{"formula": "amorphous SiO2 with 4.1 OH per 100 Å² of surface", "case": "reaction O-H* + Hf(NEtMe)4 → O-Hf(NEtMe)3* + HNEtMe (Hf(NEtMe)4 = tetrakis(ethylmethylamido)hafnium) at a full inhibitor layer of bis(dimethylamino)dimethylsilane (bound by SiMe2(NMe2)2 + H* → SiC4H12N* + C2H7N; 2.1 per nm²), less one molecule per cell,, A = 1.45 nm² per cell", "xc": "optB88-vdW//r2SCAN+rVV10", "remark": "not checked against measurements; one patch of a glass that a learned potential made; the reference layer relaxed to a lower form; the slab has a lower form", "ΔE_TS (vs. separated reactants) [eV]": -1.03, "reaction barrier from the adsorbed state [eV]": 0.27, "E(adsorbed products) − E(separated reactants) [eV]": -2.29, "reaction energy between isolated reactants and isolated products [eV]": -1.67}
{"formula": "non-crystalline InGaZnO4", "case": "O atom (bonded to 2 In and 2 Zn; 2.65 Å from the defect) at an O vacancy holding one H (charge -1; as H on metal; the missing O was bonded to 1 In, 2 Ga and 1 Zn; nearest metals Ga at 2.0 Å, Zn at 2.0 Å, Ga at 2.2 Å, In at 2.4 Å and Zn at 3.3 Å)", "xc": "r2SCAN", "remark": "not checked against measurements; a learned potential made the glass; it may ionize in a larger cell; metals trap two of the electrons, and in HSE06 such forms are almost never as stable as charge +1; without the cell's charged background, about 0.2 eV higher per unit of positive charge; with the core hole its sign may differ", "initial-state O 1s binding energy relative to the average for oxygen in the defect-free film [eV]": -0.03, "O 1s binding energy shift without final-state effects, relative to the same atom in the absence of the defect [eV]": 0.06}
{"formula": "pyridine adsorbed on fluorinated monoclinic HfO2(001), with 7.6 bridging F per nm²", "case": "0.95 intact molecules per nm²", "xc": "r2SCAN+rVV10", "remark": "not checked against measurements; one of several forms of this termination; the surface is metastable, as it has a lower form", "adsorption energy (negative if bound) [eV]": -1.62}
{"formula": "atomic F on the Ru(0001) surface", "case": "1.7 F atoms/nm², most stable site", "xc": "BEEF-vdW on rescaled rev-vdW-DF2 geometries", "remark": "the same calculation in rev-vdW-DF2 missed its lab check on pure metals", "adsorption energy (F taken from gaseous HF minus ½ H2, negative if exothermic) [eV]": -0.39}
{"formula": "Si", "sg": "Fd-3m", "case": "Si vacancy at the Frank partial of interstitial type, Burgers vector 1/3⟨111⟩, line along ⟨110⟩, fault plane (111), core structure: 5/7 ring, with every atom fourfold, one defect per 15.4 Å of line", "xc": "HSE06 on r2SCAN geometries", "remark": "not checked against measurements", "lowest-formation-energy charge state in the dislocation core, E_F at midgap [e]": 0.00, "ground-state charge of the defect in bulk material away from the dislocation, E_F at the middle of the band gap [e]": 0.00, "(+1/0) transition level above the bulk valence band maximum for the defect at the dislocation core [eV]": 0.36, "ε(+2/+1) − E_VBM in the bulk [eV]": 0.08, "ε(+1/0) − E_VBM in the bulk [eV]": 0.12, "ε(0/-1) − E_VBM in the bulk [eV]": 0.79}